DFT results

| crystal | system | method | remark | result |
|---|---|---|---|---|
| an isolated pair of neutral Ne and I atoms | lowest electronic state found, the interaction energy over the bare nuclei's repulsion | scalar-relativistic r²SCAN | not checked against measurements | screening function at an interatomic distance of 0.5 Å 0.0675; screening function at an interatomic distance of 0.6 Å 0.0468; screening function at an interatomic distance of 0.7 Å 0.0338; screening function at an interatomic distance of 0.8 Å 0.0245; screening function at an interatomic distance of 0.9 Å 0.0172; screening function at an interatomic distance of 1 Å 0.0119 |
| isolated neutral Li–Na atom pair | lowest-lying state found, rV(r)/(Z_1Z_2) in atomic units | scalar-relativistic r²SCAN | not checked against measurements | screening function at an interatomic distance of 0.6 Å 0.0994; screening function at an interatomic distance of 0.7 Å 0.0702; screening function at an interatomic distance of 0.8 Å 0.0493; screening function at an interatomic distance of 0.9 Å 0.0350; screening function at an interatomic distance of 1 Å 0.0254; screening function at an interatomic distance of 1.1 Å 0.0189 |